crystal  space group  system  method  calculated band gap of a free layer [eV]
InSbTe3  R3m  -  r2SCAN+rVV10  0.45
In3Te4  R-3m  -  optB88-vdW  0.00
ordered GaSe0.5S0.5  P-3m1  -  r2SCAN+D4  2.66
epsilon-InSe  -  -  r2SCAN+rVV10  2.06
alpha-GeSe  Pnma  -  r2SCAN+D4  1.69
ZnIn2TeS3  Pm  orbitals: In S Te Zn  r2SCAN+rVV10  0.16
1T-Se2V  -  -  r2SCAN+rVV10  0.00
Se3Zr  P21/m  -  vdW-DF-cx  0.25